At the PBEsol ΔSCF on r²SCAN+rVV10 geometries level, a Si atom (in C4H13N2Si; bonded to H and 2 N, and to O of the surface) of the adsorbed product of the step O-H* + SiH(NMe2)3 → O-SiH(NMe2)2* + HNMe2 on chlorinated (0001) surface of α-Al2O3 carrying 5.1 terminal (singly bonded) Cl and 5.1 bridging OH per nm² (coverage = 0.73/nm2) (remark: not checked against measurements; the product may have lower forms) shows a Si 2p3/2 CLS vs. Si bonded to H and 3 N in gas-phase SiH(NMe2)3 of 2.36 eV. At the PBEsol ΔSCF on r²SCAN+rVV10 geometries level, a Si atom (bonded to 2 N and 2 C) of intact adsorbed SiMe2(NMe2)2 on bare monoclinic HfO2(001) (coverage 0.95 per nm²) (remark: not checked against measurements; the surface is metastable, as it has a lower form; a bond of the surface opens) shows a silicon 2p3/2 binding energy minus that of silicon bonded to 2 nitrogen and 2 carbon atoms in gaseous SiMe2(NMe2)2 of 0.80 eV.